r²SCAN predicts that Ca$_2$Rh$_3$PtAs$_4$ in P-4m2, No. 115 has a worst-axis ρ$_{0λ}$ of 55.6 ×10⁻¹⁶ Ω m² and a spin polarization P of the electric current of 17 %.
r²SCAN predicts that La2Co2Cu in Immm has a worst-axis ρ$_{0λ}$ of 30.5 ×10⁻¹⁶ Ω m².
r²SCAN gives V$_5$Ge$_2$As in I4/mcm, No. 140 a worst-axis ρ$_{0λ}$ of 13.1 ×10⁻¹⁶ Ω m².
r²SCAN predicts that NbMnNiPt in Pmmm, No. 47 has a worst-axis ρ$_{0λ}$ of 24.2 ×10⁻¹⁶ Ω m² and a spin polarization P of the electric current of -56 %.
r2SCAN+U gives PaPu$_6$O$_{12}$ in R-3, No. 148 a worst-axis ρ$_{0λ}$ of 367 ×10⁻¹⁶ Ω m² and a spin polarization P of the electric current of 100 %.
r²SCAN gives Mg$_2$Ga$_5$ in I4/mmm, No. 139 a worst-axis ρ$_{0λ}$ of 30.3 ×10⁻¹⁶ Ω m².
r2SCAN+rVV10 gives SrBi$_3$ in Immm, No. 71 a worst-axis ρ$_{0λ}$ of 35.1 ×10⁻¹⁶ Ω m².
r²SCAN gives Sr$_3$Pd$_2$Ge$_4$ in C2/m, No. 12 a worst-axis ρ$_{0λ}$ of 147 ×10⁻¹⁶ Ω m².
r²SCAN predicts that NaLiRhCl6 in P-31c has a worst-axis ρ$_{0λ}$ of 91.2 ×10⁻¹⁶ Ω m² and a spin polarization P of the electric current of -100 %.
r²SCAN predicts that Ru4AlSi3 in I4/mmm has a worst-axis ρ$_{0λ}$ of 15.2 ×10⁻¹⁶ Ω m².
r²SCAN gives Hf$_2$MoFe$_5$B$_2$ in P4/mbm, No. 127 a worst-axis ρ$_{0λ}$ of 71.6 ×10⁻¹⁶ Ω m².
r²SCAN gives Zr$_5$TaC$_6$ in C2/m, No. 12 a worst-axis ρ$_{0λ}$ of 19.5 ×10⁻¹⁶ Ω m².